K6Li5TlBa5Zn6GeF36 in Cm by r²SCAN => density 4.73 g/cm³, energy above competing phases 29 meV/atom, cohesive energy 4.32 eV/atom
LaBiO$_{4}$ in P2/c by r²SCAN => density 7.63 g/cm³, energy above competing phases 17 meV/atom, cohesive energy 5.09 eV/atom
Cs$_{2}$Zr$_{27}$Bi$_{18}$N$_{18}$ in P$\bar{6}$m2 by r²SCAN => density 7.61 g/cm³, cohesive energy 5.51 eV/atom, states at Fermi level 0.26 per eV per atom
AlSiTe$_{3}$ in P$\bar{3}$1m by r²SCAN+rVV10 => density 4.99 g/cm³, energy above competing phases -15 meV/atom, cohesive energy 3.54 eV/atom